Computed values

Ti5CN4 (I4/mmm), neutral N vacancy (site 2 of 2), relative to the pure elements, supercell of 50 atoms | r2SCAN+rVV10 | E_form: 3.2 eV
(100)-oriented CoMoP surface (Pnma), film thickness 8.6 Å | DFT-PBEsol | density of states N(E) averaged over approximately EF ± 0.2 eV: 0.935 states/eV per atom
Y2NiAl4Si2 (I4/mmm), (001) surface, 9.5 Å film | DFT-r2SCAN | mean nearest-neighbour distance: 2.608 angstrom | z_max − z_min of the slab's atomic positions: 6.928 angstrom | shortest nearest-neighbor distance: 2.426 angstrom
Y6AsN2S2 (C2/m) | r2SCAN+D3(BJ) | average volume per atom: 20 Å^3/atom
(100)-oriented SnCdPbTe3 surface (Imm2), film thickness 6.6 Å | DFT-PBEsol | work function: 4.5 eV
KRbCl4 (P-1) | evGW0@r2SCAN | calculated bandgap energy: 5.8 eV
RuScBa2O6 (Fm-3m), Ba-site La, 1-in-6 replacement | optPBE-vdW (remark: not the ground state) | density of states N(E) averaged over approximately EF ± 0.4 eV: 0.374 states/eV per atom | spin polarisation in the vicinity of the Fermi level: -16.54 % | net spin magnetization integrated over the cell: 5.447 μB | largest atomic spin magnetic moment: 1.611 μB
(010)-oriented Ag2Sr2Ge surface (C2/c), film thickness 8.9 Å | rev-vdW-DF2 | density of states N(E) averaged over approximately EF ± 0.2 eV: 0.450 states/eV per atom
MgTi5Ni6 (Immm) | DFT-r2SCAN | ΔHf: -0.3 eV atom⁻¹
dihafnium nitride (Hf2N) (Pnnm), (010)-oriented surface, film thickness 5.4 Å | DFT-r2SCAN | density of states N(E) averaged over approximately EF ± 0.2 eV: 1.034 states/eV per atom
Na2HSI (P21/m), neutral I vacancy, 40-atom cell, from the pure elements | DFT (LDA) (remark: doubtful: it includes the strain energy of another functional's geometry) | E_form: 4.0 eV
CuHfGe2 (P4/nmm) | AM05 | density of states N(E) averaged over approximately EF ± 0.4 eV: 0.367 states/eV per atom
Sr5Ge2Sb (Fmmm), neutral Ge vacancy, relative to the pure elements, supercell of 32 atoms | DFT-r2SCAN | E_form: 2.6 eV
zircon-type lutetium orthovanadate, vanadium-site Gd, 1-in-6 replacement | PBEsol+SOC | net spin magnetization integrated over the cell: 4.964 μB | largest atomic spin magnetic moment: 6.453 μB | magnitude of the largest atomic orbital magnetic moment: 0.045 μB
In2CaGe2 (P-3m1), Ca-site Na, 1-in-6 replacement | PET-OMat-S (machine-learned potential) | substitution energy: 1.3 eV
HgCdTe2 (P3m1), Hg-site Au (site 2 of 2), 1-in-8 replacement | PET-OMat-S+D3(BJ) (machine-learned potential) | substitution energy: 0.5 eV
NiIrCa (C2/m) | DFT-r2SCAN | cell length a: 8.978 angstrom | b-axis lattice constant: 5.189 angstrom | c lattice constant: 5.135 angstrom
WNb3S8 (Cm), Nb-site Ta (site 3 of 3), 1-in-12 replacement | rVV10 | density of states N(E) averaged over approximately EF ± 0.4 eV: 0.554 states/eV per atom
NaHgPS4 (I-4) | DFT-HSE06 | calculated bandgap energy: 3.3 eV
FeRh5Ga4 (P4/mmm) | r2SCAN+rVV10 | average volume per atom: 13 Å^3/atom
TaRb2SCl5 (I4mm), S-site N, 1-in-4 replacement | DFT-PBEsol | substitution energy: 3.0 eV
LaNiGe (P63/mmc), (11-20) surface, 4.1 Å film | DFT-r2SCAN | surface energy σ: 1.3 J m⁻²
(110)-oriented RhNaK2F6 surface (Fm-3m), film thickness 5.9 Å | DFT-PBEsol | surface energy σ: 0.4 J m⁻²
Sn2GeSeTe2 (P3m1), Se-site P (next to 6 Sn), 1-in-6 replacement | r2SCAN+SOC (remark: doubtful: it includes the strain energy of another functional's geometry) | substitution energy: 1.1 eV
Sc4PdNi2Zn (R-3m), Mn substituting for Sc (next to 4 Ni, 1 Pd and 3 Zn), 1 in 16 | r2SCAN+rVV10 (remark: doubtful: it includes the strain energy of another functional's geometry) | substitution energy: 0.7 eV
AuSn2Bi (R3m), (11-20) surface, 6.4 Å film | DFT-PBEsol (remark: doubtful) | density of states N(E) averaged over approximately EF ± 0.2 eV: 0.447 states/eV per atom
Hf5N4 (R-3m), (10-11) surface, 5.5 Å film | PET-OMAD-S (machine-learned potential) (remark: doubtful: the cells may differ in a second way, such as a distortion that only some of them made, so their differences needn't come from the stated change) | surface energy σ: 2.3 J m⁻²
PdW2 (P4/nmm) | vdW-DF2 | density of states N(E) averaged over approximately EF ± 0.4 eV: 0.837 states/eV per atom
PtRhGe (F-43m), neutral Rh antisite on the Ge site, 24 atoms/cell | DFT-PBEsol | density of states N(E) averaged over approximately EF ± 0.4 eV: 0.564 states/eV per atom
Cs2As2P (Fmmm) | DFT-HSE06 | calculated bandgap energy: 1.1 eV
LaAsS (Pnma), S-site Se, 1-in-8 replacement | DFT (LDA) | calculated E_gap (HOMO-LUMO): 0.000 eV
LaYBiTe (R3m) | r2SCAN+D3(BJ) | density of states N(E) averaged over approximately EF ± 0.4 eV: 0.453 states/eV per atom